Crystal & Symmetry & Theory & Computed band gap [eV] \\
\hline
KPN2 & No. 227 & rVV10 & 2.2 \\
CoPt$_{8}$ & #139 & HISS & 0.0 \\